Simulation summary

hybrid DFT (HSE06) gives a single Ti adatom on a free-standing WS2 (2H) monolayer at 2% biaxial compression (remark: the same atoms are lower as another defect; such values missed their lab check) a (0/+1) defect level above the top of the valence band of 1.65 eV, a (0/+1) defect level below the bottom of the conduction band of 0.90 eV, a vacuum-aligned ε(+1/0) of -4.38 eV, a (−1/0) defect level above the top of the valence band of 2.68 eV, a (−1/0) defect level below the bottom of the conduction band of -0.13 eV and a vacuum-aligned ε(0/-1) of -3.35 eV.
RPBE//r²SCAN+rVV10 predicts that the reaction 1/2 Br2(g) → Br(surface) on Br/GaAs(110) with 4.4 Br atoms nm⁻² adsorbed on the originally clean surface (1.35 nm² cell) (remark: r2SCAN+rVV10 missed its lab check on metals; a rebuilt layer, which a real surface needn't reach) has a coverage-averaged reaction energy, 0 → this coverage of -1.14 eV and a mean differential reaction energy over the coverage step from 3.0 per nm² to this coverage of -0.98 eV.
a mean-field microkinetic model on RPBE//rev-vdW-DF2 (worse than guessing on published processes) gives thermal ALD of ZrSi2 on Si-terminated ZrSi2(021) (axes c < a < b) from Zr(CH3)2Cp2, then SiCl4, then H2 (doses: 10 Pa for 2 s then 100 Pa for 10 s then 100 Pa for 10 s, with 5 s purges) (remark: this model missed its lab check; the model has no sink for the precursor's carbon, so any that stays limits growth; some by-products' volatility is assumed; no growth of ZrSi2; that may be false, as this functional puts deposition too far uphill) a net growth per cycle of silicon at a deposition temperature of 100 °C of 0.00 atoms/nm², a net growth per cycle of zirconium at a deposition temperature of 100 °C of 0.00 atoms/nm², a net growth per cycle of silicon at a deposition temperature of 200 °C of 0.00 atoms/nm², a net growth per cycle of zirconium at a deposition temperature of 200 °C of 0.00 atoms/nm², a net growth per cycle of silicon at a deposition temperature of 300 °C of 0.00 atoms/nm² and a net growth per cycle of zirconium at a deposition temperature of 300 °C of 0.00 atoms/nm².
transition-state theory on HSE06-D3(BJ)//r²SCAN+rVV10 gives the reaction SH* → S* + H* (decomposition of an adsorbed fragment; the group's H moves to a surface Sb atom that is three or more bonds from its site, and its S atom bonds to a surface Sb atom that is bonded to its site) at two bonded surface atoms (Ga-SH and Sb-H) on otherwise clean GaSb(110) (1.58 nm² cell) (remark: r2SCAN+rVV10 missed its lab check on barriers) a log10 of the rate coefficient for crossing the barrier, in s⁻¹, at 400 °C of -2.1, a log10 of the rate coefficient for crossing the barrier, in s⁻¹, at 550 °C of 0.6 and a log10 of the rate coefficient for crossing the barrier, in s⁻¹, at 700 °C of 2.4.
harmonic transition-state theory on rev-vdW-DF2 predicts that the reaction MoHCp2* → MoH(Cp)* + (Cp)* on Mo(321) (remark: this method missed its lab check on barriers; an adsorbate's ring lies on the surface, and has nearly left its metal) has a log₁₀ of the forward rate constant kf (s⁻¹) at 200 °C of 10.6, a log₁₀ of the forward rate constant kf (s⁻¹) at 300 °C of 11.0 and a log₁₀ of the forward rate constant kf (s⁻¹) at 400 °C of 11.3.
RPBE predicts that Re at the Σ5 (210)[001] symmetric tilt grain boundary in bcc W (one solute atom per 0.90 nm²) (remark: only its sign in r2SCAN was checked against measurements) has a free-surface minus interface segregation energy per solute atom (Rice-Wang, negative = embrittling), with the solute at its as-cleaved surface site of 0.15 eV.
binary-encounter-Bethe (BEB) theory on Hartree-Fock orbitals with an ωB97M-V threshold gives gaseous WCl5(NCO) (name: pentachloro(isocyanato)tungsten) (remark: not checked against measurements) a Maxwellian electron-impact ionization rate coefficient at Te = 2 eV of 2.4e-16 m³/s and a Maxwellian electron-impact ionization rate coefficient at Te = 3 eV of 2.7e-15 m³/s.
DFT (r2SCAN) gives an H at an O vacancy site in amorphous In Hf oxide with In and Hf in the atomic ratio 5:1 (charge 0, with H bonded to In at 1.91 Å, Hf at 2.14 Å, and 2.32 Å from the nearest O) (remark: a learned potential made the glass) a H Bader charge of -0.52 e.
HSE06 on r²SCAN geometries predicts that the Hf PKA in HfO2 (monoclinic baddeleyite structure, axes a < b < c, β = 99°, bonded to 7 O, 192-atom cell at 0 K, kicked along [-0.66 0.46 -1], 10° from pointing at a bonded neighbour, on a line that passes 0.4 Å from the O atom 2.2 Å ahead, one trajectory after a recoil of 61.6 eV) (remark: not checked against measurements) has a highest potential energy of any trajectory frame, referenced to the ideal crystal of 45.48 eV.
PBEsol ΔSCF on r²SCAN+rVV10 geometries predicts that a C atom (in a molecule with no bond to the surface; bonded to 2 C and F; one of 2 alike) of intact adsorbed hexafluorobutadiene on amorphous Al2O3 with a surface OH density of 7.2 nm⁻² (coverage 0.90 per nm²) (remark: its lab check passed, but had no case like this; one small patch, and a learned potential made the glass; the surface is metastable, as it has a lower form) has a C 1s BE (vs. E_vac of the adsorbate-free surface, one-point calibration to experiment) of 292.63 eV.
DD-PBE0 gives oxygen vacancy in amorphous indium–gallium–zinc oxide (In:Ga:Zn atomic ratio 1:4:1) (remark: a learned potential made the glass; not checked against measurements) a site-to-site standard deviation of the minimum single-hop vacancy migration barrier, q = +2 of 0.27 eV.
RPBE//rev-vdW-DF2 predicts that the ALD surface step RuF5* + Al* → RuF4* + AlF* on Ru(0001) with 13.8 nm⁻² of preadsorbed Al (1.02 nm² cell) (remark: the barrier may be too high, as the path starts above the reactants' lowest state; further bonds break past the saddle) has a ΔEa,app (covered − clean), with gas-phase reference states of -1.02 eV.
LAK on r²SCAN geometries gives a Ga atom (bonded to 4 O; 3.86 Å from the defect) at an O vacancy with one H 4.0 Å away (charge +1; as H on metal; the missing O was bonded to 3 Ga; the metals nearest to the vacant site are Ga at 1.7 Å, Ga at 2.1 Å, Ga at 2.4 Å, Ga at 3.0 Å and Ga at 3.4 Å) in gallium zinc oxide (amorphous, 5 Ga per 1 Zn) (remark: such values missed their lab check; a learned potential made the glass; includes a lasting rearrangement of the glass; the sign means little, as η is near 1) a nuclear quadrupole coupling constant C_Q of ⁷¹Ga of -18.7 MHz.
DFT (PBEsol) gives the band of the N-C stretch of CH2 bonded to C and N (mixed with the N-C stretch of CH3 bonded to N; the higher in wavenumber of 2 such; one mode per cell) at the reacting site before the step (O)2Hf(NEtMe)2* + H2O → (O)2Hf(NEtMe)(OH)* + HNEtMe (earlier: Hf(NEtMe)4 binds at O-H and loses NEtMe as HNEtMe, then the grafted group loses NEtMe as HNEtMe to another O-H) on amorphous SiO2 surface with 4.1 OH groups per nm² (1.5 nm² cell) (remark: not checked against measurements; one small patch, and a learned potential made the glass) an infrared intensity per cell for polarization perpendicular to the surface of 0.8 km/mol.
r²SCAN on r²SCAN+rVV10 geometries gives one Xe atom in H-containing amorphous SiBCN (8 at.% H, simulated as Si28B24N54C8H10) (at one cell's bottleneck, centred 1.73 Å from the nearest atom of the undisturbed glass, closest contact Xe to H 2.35 Å) (remark: not checked against measurements; the glass is a bond-switching model; bonds of the glass change; what the saddle joins is unconfirmed; a structure isn't fully relaxed; the barrier is only a lower bound for its path; one of the path's saddles is unconfirmed, so the barrier may be too low; counted from a lower form of the glass) an Ea for diffusion (highest transition state on the easiest route through the glass vs. the most stable site) of 5.76 eV.
HSE06 ΔSCF on r²SCAN+rVV10 geometries gives an N atom (in C6H19AlN3; bonded to H, 2 C and Al) of reacted Al(NMe2)3 (turned into C6H19AlN3 (with H from the slab, on O)) on Si(100)-(2×1) with every dimer capped by one OH and one H, the OH groups aligned on one side of the row (coverage 0.85 per nm²) (remark: its lab check passed, but had no case like this; the surface is metastable, as it has a lower form; other products may be lower) a N 1s BE (vs. E_vac of the adsorbate-free surface, one-point calibration to experiment) of 405.88 eV.